We ran PBEsol on a neutral O vacancy (next to 1 Nb and 1 Ta) in NbTaO5 [Pm, No. 6] (under +2.4% of biaxial strain in the (001) plane (on the ordered crystal's own axes), 28-atom cell, from the pure elements) and found that its formation energy is 5.59 eV.
When a neutral P vacancy (9-fold site) in RuMoP [P31m, No. 157] (27-atom cell, from the pure elements) is calculated with PBE, the formation energy is 3.65 eV.